crystal & space group & system & method & remark & result \\
\hline
MoWTaSi$_{6}$ & Cm, #8 & - & DFT (r2SCAN) & - & density of states within about 0.4 eV of the Fermi level 0.214 states/eV per atom \\
InPN2O & Cm & - & WC & - & electron effective mass 0.45 electron masses \\
MoPI & P6$_{3}$mc, #186 & atomically thin sheet, 4 layers & PBE+D3(BJ) & doubtful & work function 5.2 eV \\
Ta$_{2}$Si$_{3}$C$_{5}$ & I$\bar{4}$m2, #119 & - & DFT-LDA & doubtful: it includes the strain energy of another functional's geometry & formation energy 0.1 eV per atom \\
GaCl2 & Pnna & (001) surface, 4.7 Å film & HSE06@PBE & - & ionization energy 7.6 eV \\
MgZnSe2 & P3m1 & P substituting for Se (site 2 of 6), 1 in 18 & DFT (PBE) & - & substitution energy 2.9 eV \\
Rb$_{3}$CsSe$_{6}$ & Cm, #8 & - & rSCAN & doubtful: it includes the strain energy of another functional's geometry & energy of mixing from Rb2Se3 and Cs2Se3 in the Cmc21 structure -1.114 meV/atom \\
Mo$_{2}$WNbGe$_{4}$Si$_{4}$ & P1, #1 & - & SevenNet-l3i5 (machine-learned potential) & - & bulk modulus 196 GPa \\
Zr2CN & R-3m & (11-20) surface, 9.8 Å film & DFT (PBE) & doubtful: it includes the strain energy of another functional's geometry & surface energy 3.0 J/m² \\
InAs & P3m1, #156 & neutral Li at an interstitial site (Li$_\text{i}$), 36-atom cell & PBEsol+D3 & - & computed gap between filled and empty levels 0.000 eV \\
TiZrTe$_{4}$ & P2/m, #10 & atomically thin sheet, 1 layer & DFT-LDA & doubtful & density of states within about 0.2 eV of the Fermi level 0.355 states/eV per atom \\
MoW$_{2}$TaS$_{8}$ & Pmm2, #25 & Nb replacing W (NbW) (site 1 of 2), 25% Nb & PBE+D3(BJ) & - & density of states within about 0.4 eV of the Fermi level 0.335 states/eV per atom \\